[DFT (r2SCAN)] AgGaSe2 (space group Pmn21) (remark: doubtful: it includes the strain energy of another functional's geometry): relative energy E_rel (reference: I-42d ordering) = 88.81 meV per atom
[MACE-MPA-0 (machine-learned potential)] PdRuHf₂P₂ (space group No. 25): relative energy E_rel (reference: I-42d ordering) = -3.670 meV per atom
[DFT (r2SCAN)] In2SnSe (space group Pmm2): relative energy E_rel (reference: I-42d ordering) = 32.26 meV per atom
[PBEsol+D3] ZnCdTe₂ (space group No. 31) (remark: doubtful: it includes the strain energy of another functional's geometry): relative energy E_rel (reference: I-42d ordering) = 4.149 meV per atom
[DFT (LDA)] CdSiAs2 (space group Pmn21) (remark: doubtful: it includes the strain energy of another functional's geometry): relative energy E_rel (reference: I-42d ordering) = 80.70 meV per atom
[DFT-PBEsol] Ta2Co2AlAs (space group Pmn21): relative energy E_rel (reference: I-42d ordering) = 12.30 meV per atom
[vdW-DF-C09] AlLiO₂ (space group No. 39) (remark: doubtful: it includes the strain energy of another functional's geometry): relative energy E_rel (reference: I-42d ordering) = 89.43 meV per atom
[SCAN] CuAsN₂ (space group No. 5) (remark: doubtful: it includes the strain energy of another functional's geometry): relative energy E_rel (reference: I-42d ordering) = 125.9 meV per atom
[DFT-PBEsol] In2GeS (space group Pmm2): relative energy E_rel (reference: I-42d ordering) = 24.10 meV per atom
[WC] AlLiSe₂ (space group No. 39) (remark: doubtful: it includes the strain energy of another functional's geometry): relative energy E_rel (reference: I-42d ordering) = 53.05 meV per atom
[DFT (r2SCAN)] Bi₂AlGa (space group No. 39) (remark: doubtful: it includes the strain energy of another functional's geometry): relative energy E_rel (reference: I-42d ordering) = -0.525 meV per atom
[SevenNet-0 (machine-learned potential)] CuGeP2 (space group Pmm2): relative energy E_rel (reference: I-42d ordering) = -4.339 meV per atom
[RPA@r2SCAN] InAlBi2 (space group Cm) (remark: doubtful: it includes the strain energy of another functional's geometry): relative energy E_rel (reference: I-42d ordering) = 7.248 meV per atom
[MS0] Mg₂STe (space group No. 115): relative energy E_rel (reference: I-42d ordering) = 27.78 meV per atom
[DFT (r2SCAN)] Ga₂GeTe (space group No. 43), ordered I-4 structure: relative energy E_rel (reference: I-42d ordering) = 0.000 meV per atom
[PET-OMat-S (machine-learned potential)] AlAgS₂ (space group No. 40): relative energy E_rel (reference: I-42d ordering) = 100.2 meV per atom